TASK on r²SCAN geometries run on heavily Ge-doped InAlP2 (P-4m2) with 3.12% substitution on the In sublattice (3.4×10²⁰ cm⁻³), atomically ordered alloy, neutral dopants on a regular lattice, r2SCAN cell of the dopant-free crystal, SOC off (remark: not checked against measurements) finished: height of the conduction valley at 0.21 of the Γ-to-Z distance above the conduction band minimum in the pristine host = 0.113 eV, change on doping in the energy of the conduction valley at 0.21 of the way from Γ to Z relative to the band edge = 0.060 eV, height of the R conduction valley above the conduction band minimum, undoped host = 0.117 eV, change upon doping in the energy offset of the R conduction valley from the CBM = 0.085 eV
PBE0-D3(BJ)/SMD//B3LYP-D4 with 12 explicit outer waters run on aqueous equilibrium [WO2(C6H4O2)(OH)(H2O)]⁻ + C6H6O2 ⇌ [WO(C6H4O2)2(OH)]⁻ + 2 H2O, ligand, in any protonation state: catecholate (remark: not checked against measurements, and ωB97M-V/SMD's mean absolute error on binding constants is 2.5 log units) finished: log K value for the reaction at 25 °C = 0.3
r²SCAN-D4/SMD//B3LYP-D4 with 12 explicit outer waters run on aqueous complexation reaction Sn(H3SiO4)(H2O)3⁺ + H3SiO4⁻ = Sn(H3SiO4)2(H2O)2⁰ + H2O, ligand, in any protonation state: silicate (remark: the same calculation in ωB97M-V/SMD missed its lab check; the method's mean absolute error on like measurements is 2.9 log units) finished: log10 K_assoc at T = 25 °C = 4.0
LAK on r²SCAN geometries run on amorphous In-Zn mixed oxide with a molar In-to-Zn ratio of 1:2, Zn atom (bonded to 4 O; 3.91 Å from the defect) at an O vacancy (charge 0; the missing O was bonded to 4 Zn; nearest metals Zn at 1.4 Å, Zn at 1.6 Å, Zn at 1.7 Å, Zn at 2.3 Å and Zn at 3.1 Å) (remark: such values missed their lab check; a learned potential made the glass) finished: C_Q(⁶⁷Zn) = 17.0 MHz
ωB97X-D3(BJ) run on vapor-phase conversion of RuCl2(CO)2 into RuH(CH3O)Cl2(CO)2 via CH3OH oxidative addition finished: S(products) − S(reactants) at 298 K and 1 bar = -166.2 J/(mol K), zero-point energy correction to the reaction enthalpy = -1.5 kJ mol⁻¹
HSE06 on r²SCAN geometries run on amorphous In-Ga-Zn-O (In:Ga:Zn = 1:1:2), In atom (neighbours O at 2.05, 2.09, 2.13, 2.16 and 2.18 Å; nearest metal Zn at 2.94 Å; 4.96 Å from the defect) at an O vacancy with one H 3.4 Å away (charge 0; as H on metal; the missing O was bonded to 2 Ga and 1 Zn; the metals nearest to the vacant site are Ga at 1.3 Å, Ga at 2.0 Å, Zn at 2.6 Å, Zn at 3.1 Å and Zn at 3.4 Å) (remark: not checked against measurements; a learned potential made the glass; this method's Ga and In couplings were 30 to 70% too small in two measured radicals; the isotropic part lacks core polarization; this form is never the stable one in HSE06) finished: A_iso(¹¹⁵In) = 75.7 MHz, ¹¹⁵In A-tensor principal value (smallest by absolute value) = 72.9 MHz, ¹¹⁵In hyperfine coupling tensor principal component (intermediate in magnitude) = 73.8 MHz, principal value of A(¹¹⁵In) with the largest magnitude = 80.4 MHz
r²SCAN run on ZnSe [F-43m], cleavage on the (111) plane, cut between atomic planes 2.45 Å apart, with Zn outermost on one side and Se on the other finished: cohesive stress at a rigid separation of 1.4 Å = 9.55 GPa, cohesive stress at a rigid separation of 1.9 Å = 5.93 GPa, cohesive stress at a rigid separation of 2.6 Å = 2.81 GPa, cohesive stress at a rigid separation of 3.6 Å = 0.94 GPa
binary-encounter-Bethe (BEB) theory on G0W0 levels//ωB97X-D3(BJ) run on gaseous Y(MeCp)3, name: tris(methylcyclopentadienyl)yttrium (remark: not checked against measurements) finished: maximum total ionisation cross section by electron impact = 51.1 Å², electron energy at the ionization cross section maximum = 70 eV
r²SCAN+rVV10 run on a 2-atom Ta cluster on bare GaN(10-10), lowest form found, unreacted with the surface (remark: this method missed its lab check; the intact adatom is only metastable; rests on an intact structure that is metastable against reacting with the surface) finished: energy released per atom when isolated adatoms aggregate into the cluster (positive if exothermic) = -0.27 eV, energy cost of splitting off one atom as an isolated adatom = -0.54 eV
r²SCAN on r²SCAN+rVV10 geometries run on a free-standing (211) film of 5 cation layers cut from antipolar orthorhombic (Pbca) Hf0.5Zr0.5O2, indexed on a 10.0 × 5.2 × 5.1 Å cell, Hf and Zr in alternate planes, at +1.5% biaxial strain, bare (remark: not checked against measurements; it may have no barrier to the lower form; only metastable) finished: surface energy σ (mean of both faces, relative to the equally strained crystal) = 1.37 J/m2, ΔE vs. unstrained bulk m-phase (P21/c) = 452.6 meV per cation, absolute vacuum-level difference between the two surfaces = 0.05 eV
r²SCAN ΔSCF on r²SCAN+rVV10 geometries run on bare (100)-oriented germanium surface with asymmetric dimers in a primitive (2×2) pattern, Cl atom (in Cl3Zr; bonded to Zr, and to Ge of the surface) of the adsorbed product of the step ZrCl4 → ZrCl3* + Cl*, adsorbed at an areal density of 0.78/nm² (remark: not checked against measurements; the product may have lower forms) finished: Cl 2p3/2 binding energy shift relative to Cl bonded to Zr in gas-phase ZrCl4 = -2.57 eV, Cl 2p3/2 CLS in the initial-state approximation, relative to Cl bonded to Zr in isolated ZrCl4 molecules = -0.28 eV, screening contribution to the Cl 2p3/2 binding energy shift with respect to Cl bound to Zr in gaseous ZrCl4 = -2.29 eV
r²SCAN on HSE06 geometries run on gallium(III) arsenide, B–vacancy defect pair (B(Ga)–V(As)), charge 0, spin 1/2, about Cs symmetry, nucleus: B with 3 As at 2.06 to 2.07 Å, part of the defect and with the most spin (remark: this charge is never the stable one; in a test radical the isotropic part was over 25% off the all-electron value) finished: isotropic hyperfine parameter a for ¹¹B = 168 MHz, A_dip(¹¹B) (A∥ = A_iso + 2A_dip) = 32.3 MHz
r²SCAN ΔSCF on r²SCAN+rVV10 geometries run on bare Si0.5Ge0.5(100), with buckled dimers (p(2×2)), F atom (in F5W; bonded to W, and to Si of the surface) of reacted WF6 (split into F5W (on Ge and Si) and F (on Si)), coverage 0.82 per nm² (remark: not checked against measurements; one random arrangement of the alloy; other products may be lower; less sure, as electrons probably drifted into a level that the hole pulls down) finished: F 1s binding energy shift relative to F bonded to W in gas-phase WF6 = -2.32 eV, screening contribution to the F 1s binding energy shift with respect to F bound to W in gaseous WF6 = -2.07 eV
rev-vdW-DF2 run on clean NiAl(110) surface, ordered monolayer of the carboxylic acid C13H26O2 (R-COOH → RCOO* + ½ H2, R = dodecyl) (remark: not checked against measurements; a small difference, which magnifies errors) finished: energy change per molecule added on taking the packing density from 3.46 to 4.33 per nm² (negative if energy is released) = -2.7 eV
r²SCAN molecular dynamics run on a-SiO2 with surface Si–CH3 groups (4.1 nm⁻²), one impact of a neutral 25 eV Ar atom, normally incident, straight-line path 0.98 Å from one H at a height of 1.2 Å above the top and 1.54 Å from a second H at a height of 1.4 Å above the top, Ts = 0 K, depth positive into the host from its highest atom, negative above (remark: one trajectory, not a mean; a learned potential made the glass) finished: r(projectile–nearest atom) at t = 1.2 fs = 2.96 Å, r(projectile–nearest atom) at t = 7.1 fs = 2.36 Å, r(projectile–nearest atom) at t = 13.1 fs = 1.90 Å, r(projectile–nearest atom) at t = 19.4 fs = 1.85 Å, r(projectile–nearest atom) at t = 26.3 fs = 1.98 Å, r(projectile–nearest atom) at t = 34.9 fs = 1.81 Å
LAK on r²SCAN geometries run on AlSb (F-43m) with Ge on 3.12% of the Al sites (5.4×10²⁰ cm⁻³), periodic array of neutral dopants, at the undoped r2SCAN+rVV10 lattice, no spin-orbit coupling (remark: not checked against measurements) finished: doping-induced shift of the lowest sublevel of the split Ec (minority spin, ↓) = -0.313 eV, spectral weight, lowest split CBM level (minority spin) = 14 %, change in energy with doping of the next-to-lowest level split from the bottom of the conduction band, for minority spin = 0.025 eV, spectral weight of the 2nd-lowest sublevel of the split CB edge for minority spin = 82 %
r²SCAN+rVV10 run on chlorine occupying an interior sulfur site in suspended monolayer TiS3 (remark: depends on the cell's size; a carrier spreads over the cell; a lower bound, as the guest's own compounds aren't counted; not checked against measurements) finished: E_f (q = 0, Ti-rich, μ_Cl from Cl2 gas) = -2.07 eV, E_f (q = 0, S-rich, μ_Cl from Cl2 gas) = -0.58 eV
DD-PBE0 on HSE06 geometries run on wurtzite AlN [P63mc], B on Al's site next to Be on Al's site, charge 0, spin 1/2, about C1 symmetry, nucleus: N with 1 B at 1.67 Å and 3 Al at 1.93 to 1.94 Å, 2.5 Å from the atom with the most spin finished: ¹⁴N Fermi contact hyperfine constant = 15.2 MHz, ¹⁴N dipolar HFCC A_dip (A∥ = A_iso + 2A_dip) = 4.74 MHz, CQ(¹⁴N) = 1.58 MHz, Voronoi spin population of the atom = 0.087 electrons
RPBE ΔSCF on r²SCAN+rVV10 geometries run on clean Al(111) surface, N atom (bonded to 2 C and Hf; one of 2 alike) of intact adsorbed HfCp(NMe2)3, adsorbed at an areal density of 0.91/nm² (remark: its lab check passed, but had no case like this; the hole is probably overscreened in this small cell; a charge-transfer final state, so the main line may lie higher) finished: binding energy of the N 1s photoemission line (zero at the Fermi level, calibrated using one measured line) = 399.33 eV
r²SCAN+rVV10 run on LaAlO3 with an amorphous structure, reaction Al-O + H2O → Al-OH + H-O of one molecule with one Al-O bond, at one 1.76 Å bond picked for a low transition state and for a low product, with the attacked Al bonded to 4 O, and the leaving O to 2 Al and 1 La at angles of 95° and 121° to the bond (remark: barely checked against measurements; a learned potential made the glass; other bonds change too; probably about 0.2 eV too low, to judge by coupled cluster on molecules; the search is unsure in glasses with a metal; includes the molecule's move from another atom, where it may react more easily; next to no barrier is left with zero-point energy; the attacked bond doesn't fully break) finished: E_act with respect to the molecule's most favorable state next to the bond = 0.05 eV
DD-r²SCAN + one-dimensional multiphonon theory with HSE06 coupling run on alpha-aluminum oxide [R-3c], Hg at the Al position, μ_tot(q = +1) = 2 μB, μ_tot(q = 0) = 1 μB (remark: such values missed their lab check badly, and real capture can be far faster) finished: direct nonradiative multiphonon hole capture cross section at T = 300 K, initial charge state 0 = 2.9e-20 cm²
HSE run on monoclinic HfO2 [P21/c], Nb on Hf's site next to S on O's site, in its lowest form at each charge (remark: the supercell may bias an open shell's anisotropy; not checked against measurements) finished: hydrostatic strain-induced shift in formation energy for charge state q = 0 at ΔV/V = -1.5% = 42 meV, hydrostatic strain-induced shift in formation energy for charge state q = 0 at ΔV/V = +1.5% = -69 meV, E_form(ε_biax = -2%) − E_form(ε_biax = 0), (001) plane, q = 0 = 509 meV, E_form(ε_biax = +2%) − E_form(ε_biax = 0), (001) plane, q = 0 = -479 meV, formation energy change ΔE_form of the defect in charge state 0 (uniaxial stress ∥ [100], -1% strain) = 11 meV, formation energy change ΔE_form of the defect in charge state 0 (uniaxial stress ∥ [100], +1% strain) = -19 meV
r²SCAN ΔSCF on r²SCAN+rVV10 geometries run on clean TiN(100), C atom (in C5H5; bonded to H and 2 C, and to Ti of the surface; one of 2 alike) of reacted NiCp2 (split into C5H5Ni (on N) and C5H5 (on Ti)), adsorbed at an areal density of 0.86/nm² (remark: its lab check passed, but had no case like this; other products may be lower) finished: binding energy of the C 1s photoemission line (zero at the Fermi level, calibrated using one measured line) = 284.10 eV
DD-RSH-CAM run on Al8SbAs7 [F-43m], Cl on As's site, an ordered alloy, on the 24g site with 4 Al neighbours at a mean 2.47 Å finished: (2+/0) thermodynamic transition level above the valence band edge = 0.96 eV, (2+/0) thermodynamic transition level below the conduction band edge = 0.82 eV
DD-r²SCAN + one-dimensional multiphonon theory with HSE06 coupling run on diamond cubic Si [Fd-3m], C on Si's site next to C on Si's site, net spin 1 μB at charge -1 and 0 μB at charge -2 (remark: the pair isn't bound at some charges; such values missed their lab check badly, and real capture can be far faster) finished: direct non-radiative multiphonon capture cross-section for electrons at 300 K, defect initially in charge state -1 = 1.2e-16 cm²
r²SCAN run on TaN [P-6m2], free-standing 2.94 nm thick (11-20) film, 20 atomic layers, 300 K, current along [0001] (remark: not checked against measurements; magnetic here, unlike the bulk, perhaps spuriously) finished: width-normalised Sharvin conductance GSh/W = 5.83 G₀/nm, ballistic conductance per unit cross-sectional area = 0.154 ×10¹⁵ S/m², ballistic conductance per unit area relative to bulk = 6.52, σ/σ_bulk (same constant τ) = 6.26, majority-spin ballistic conductance fraction G_maj/(G_maj + G_min) = 52 %
LAK on r²SCAN geometries run on cubic SrTiO3 (Pm-3m) with Ce on 6.25% of the Sr sites (1.0×10²¹ cm⁻³), periodic array of neutral dopants, at the undoped r2SCAN lattice, no spin-orbit coupling (remark: not checked against measurements; forms that distort the whole host were lower) finished: mean energy of the second-lowest majority-spin Ce f level in the conduction band (above the valence band edge) = 4.25 eV, bottom of the second-lowest majority-spin Ce f level in the conduction band (above the valence band edge) = 4.09 eV, top of the second-lowest majority-spin Ce f level in the conduction band (above the valence band edge) = 4.51 eV, filling of the second-lowest majority-spin Ce f level in the conduction band = 0.0 %, share on Ce of the second-lowest majority-spin Ce f level in the conduction band = 49 %
CCSD(T) with measured sublimation enthalpies and rev-vdW-DF2's formation energy of the solid run on MoCl5(g) + 9/4 Si2H6(g) → MoSi2(s) + 5/2 SiCl2(g) + 27/4 H2(g) finished: ΔH(298 K) of reaction = -3.42 eV
r²SCAN+rVV10 run on initially bare 4H-SiC(11-20), after adsorbing 11.2 Cl per nm², removal of one surface atom as SiCl4(g), 1.07 nm² cell (remark: not checked against measurements; a rebuilt layer, which a real surface needn't reach; an upper bound) finished: removal energy of the most easily removed site found, with surface species providing any ligands = 1.87 eV
B2GP-PLYP-D3(BJ)//ωB97X-D3(BJ) run on gaseous Pt(CO)3(CNMe), name: tricarbonyl(methyl isocyanide)platinum (remark: not checked against measurements) finished: first vertical ionization energy = 8.48 eV, adiabatic ionization potential = 7.54 eV, adiabatic EA with the anion optimized to a complex of weakly interacting fragments = 0.78 eV, anion vertical detachment energy (anion consists of loosely bound fragments) = 1.79 eV
GGA-PBEsol run on tantalum metal [Im-3m], random substitution of tantalum by indium, 3.0 defects per 100 lattice sites finished: typical spacing from one indium atom to the closest other indium atom = 4.75 Å, typical shortest In–Ta distance for each In atom = 2.91 Å, typical spacing from one tantalum atom to the closest other tantalum atom = 2.80 Å
r²SCAN run on amorphous In-Ga-Zn-O (In:Ga:Zn = 3:2:1), In atom (bonded to 5 O; 3.04 Å from the defect) at interstitial H (charge +1; as a hydroxyl; nearest metals Zn at 2.3 Å, Ga at 2.4 Å, In at 2.6 Å, Ga at 3.0 Å and In at 3.0 Å) (remark: not checked against measurements; a learned potential made the glass; without the cell's charged background, about 0.2 eV higher per unit of positive charge; with the core hole its sign may differ) finished: initial-state indium 1s core-electron binding energy minus its mean value in the film without defects = -0.32 eV, change in the atom's initial-state In 1s binding energy on introducing the defect = -0.14 eV